DFT results

polar orthorhombic (Pca2_1) Hf0.5Zr0.5O2, La on 6.25% of cation sites, compensating O vacancies on 1.56% of O sites, uncompensated O vacancies on 3.12% of O sites, no applied stress, one SQS realization with cell contents Hf15Zr15La2O61 / DFT (r2SCAN) (remark: not checked against measurements) / mean static permittivity (at fixed strain): 24.9 / mean optical permittivity: 5.51 / static permittivity along the long axis a (at fixed strain): 21.9 / static permittivity along b (at fixed strain): 26.4 / static permittivity along the polar axis c (at fixed strain): 26.3
Ge-doped m-Hf0.5Zr0.5O2 (P21/c), 6.25 cat% Ge, εxx = εyy = +3% referred to the polar phase's (111) plane, this phase's own lowest-energy orientation, one SQS realization, Hf15Zr15Ge2O64 / DFT (PBEsol) (remark: not checked against measurements) / mean static permittivity (at fixed strain): 21.0 / static permittivity normal to the film (at fixed strain, with its long axis at about 55° to the film's normal, its twofold axis at about 55° to the film's normal and the normal within its obtuse angle): 20.7 / mean optical permittivity: 5.24 / lowest principal static permittivity (at fixed strain): 17.0 / middle principal static permittivity (at fixed strain): 21.8 / highest principal static permittivity (at fixed strain): 24.2
P21/c Hf0.5Zr0.5O2 with 6.25% of the cations replaced by Y, charge-balanced by O vacancies at 1.56% site concentration, εxx = εyy = 0% referred to the polar phase's (111) plane, this phase's own lowest-energy orientation, one SQS realization, Hf15Zr15Y2O63 / r²SCAN+rVV10 (remark: not checked against measurements; the monoclinic phase is strongly distorted) / mean static permittivity (at fixed strain): 26.8 / static permittivity normal to the film (at fixed strain, with its long axis at about 55° to the film's normal, its twofold axis at about 55° to the film's normal and the normal within its acute angle): 24.6 / mean optical permittivity: 4.67 / lowest principal static permittivity (at fixed strain): 17.5 / middle principal static permittivity (at fixed strain): 24.5 / highest principal static permittivity (at fixed strain): 38.4
o-HfO2 (Pca2₁, polar), (001)-oriented film, -1% biaxial strain / r²SCAN+rVV10 (remark: not checked against measurements) / mean static permittivity (at fixed strain): 20.1 / static permittivity normal to the film (at fixed strain): 20.8 / mean optical permittivity: 4.74 / static permittivity along the long axis a (at fixed strain): 18.0 / static permittivity along b (at fixed strain): 21.6 / static permittivity along the polar axis c (at fixed strain): 20.8
vacancy-compensated Gd-doped Pca2₁ Hf0.5Zr0.5O2, Gd on 6.25% of cation sites and vacancies on 1.56% of O sites, film orientation (111), -2% biaxial strain, Hf15Zr15Gd2O63 simulation cell, one quasi-random structure / DFT (PBEsol) (remark: not checked against measurements) / mean static permittivity (at fixed strain): 23.6 / static permittivity normal to the film (at fixed strain): 24.4 / mean optical permittivity: 5.27 / static permittivity along the long axis a (at fixed strain): 20.3 / static permittivity along b (at fixed strain): 24.8 / static permittivity along the polar axis c (at fixed strain): 25.6
vacancy-compensated Sb-doped Pca2₁ Hf0.5Zr0.5O2, Sb on 6.25% of cation sites and vacancies on 1.56% of O sites, no applied stress, one SQS realization with cell contents Hf15Zr15Sb2O63 / DFT (PBEsol) / mean static permittivity (at fixed strain): 25.4 / static permittivity along the long axis a (at fixed strain): 23.0 / static permittivity along b (at fixed strain): 27.3 / static permittivity along the polar axis c (at fixed strain): 26.1
P21/c ZrO2 with 9.38% of the cations replaced by Mg, charge-balanced by O vacancies at 4.69% site concentration, no applied stress, one SQS realization with cell contents Zr29Mg3O61 / DFT (PBEsol) / mean static permittivity (at fixed strain): 19.3 / lowest principal static permittivity (at fixed strain): 16.9 / middle principal static permittivity (at fixed strain): 19.6 / highest principal static permittivity (at fixed strain): 21.3
oxygen-deficient m-HfO2, S.G. P21/c, 1.56% of the oxygen sublattice vacant without charge compensation, unstrained Hf32O63 supercell / DFT (r2SCAN) (remark: not checked against measurements) / mean static permittivity (at fixed strain): 17.7 / mean optical permittivity: 4.70 / lowest principal static permittivity (at fixed strain): 14.5 / middle principal static permittivity (at fixed strain): 18.3 / highest principal static permittivity (at fixed strain): 20.2
tetragonal (P42/nmc) ZrO2 with Ce on 6.25% of the cation sites, the dopants occupying adjacent cation planes in turn, normal to the c axis of the polar phase, unstrained Zr30Ce2O64 supercell / DFT (LDA) (remark: the same calculation in r2SCAN+rVV10 missed its lab check) / mean static permittivity (at fixed strain): 39.3 / lowest principal static permittivity (at fixed strain): 21.7 / middle principal static permittivity (at fixed strain): 46.7 / highest principal static permittivity (at fixed strain): 49.5
tetragonal (P42/nmc) Hf0.5Zr0.5O2 with Ni on 9.38% of the cation sites and compensating vacancies on 4.69% of the O sites, stress-free, one quasi-random Zr15Hf14Ni3O61 cell / hybrid DFT (HSE06) (remark: the same calculation in r2SCAN+rVV10 missed its lab check; the tetragonal cell is distorted, and is tetragonal only on average) / mean static permittivity (at fixed strain): 26.0 / lowest principal static permittivity (at fixed strain): 19.8 / middle principal static permittivity (at fixed strain): 28.1 / highest principal static permittivity (at fixed strain): 30.2